When the aqueous reaction H2O2 + Si(OH)3(Si(GeH3)2(SiH3)) → H2O + Si(OH)3(OSi(GeH3)2(SiH3)) (un-ionized molecules at 1 M in pure water, without explicit solvation) is calculated with ωB97M-V/SMD//B3LYP-D4 (remark: checked against only a few measurements), the ΔG_rxn at 25 °C is -512.5 kJ/mol and the electronic energy difference ΔE_el (products minus reactants) is -528.8 kJ/mol.
When the reaction of CH3C(O)OOH with SiF3(SiH2SiH3) in water to give CH3COOH and SiF3(OSiH2SiH3) (un-ionized molecules at 1 M in pure water, without explicit solvation) is calculated with ωB97M-V/C-PCM//B3LYP-D4 (remark: checked against only a few measurements), the ΔG_rxn at 25 °C is -528.8 kJ/mol.
We ran PBE0-D3(BJ)/SMD//B3LYP-D4 on the reaction of H2O with ZrF3(NH2) in water to give NH3 and ZrF3(OH) (un-ionized molecules at 1 M in pure water, without explicit solvation) (remark: checked against only a few measurements) and found that its ΔG_rxn at 25 °C is -69.6 kJ/mol.
We ran LC-ωPBE-D3(BJ)/SMD//B3LYP-D4 on the aqueous reaction HCl + Zr(OH)(OSiH3)3 → SiH3(OH) + ZrCl(OH)(OSiH3)2 (undissociated molecules at 1 mol/L in pure water, no explicit solvent) (remark: checked against only a few measurements) and found that its ΔG_rxn at 25 °C is -16.1 kJ/mol.